Formula & Symmetry & Case & Theory & Bond distance r_Si–C (bond with the largest elongation, ε_tensile = 15%) [angstrom] & Bond distance r_Si–C (bond with the largest elongation, ε_tensile = 16.8%) [angstrom] & Bond distance r_Si–C (bond with the largest elongation, ε_tensile = 18%) [angstrom] & Bond distance r_Si–C (bond with the largest elongation, ε_tensile = 19.5%) [angstrom] & Bond distance r_Si–C (bond with the largest elongation, ε_tensile = 21%) [angstrom] \\
\hline
SiC & P6_3mc, no. 186 & 4H structure, uniaxial strain ⊥ (10-10), zero transverse strain & r²SCAN & 2.154 & 2.213 & 2.262 & 2.320 & 2.413 \\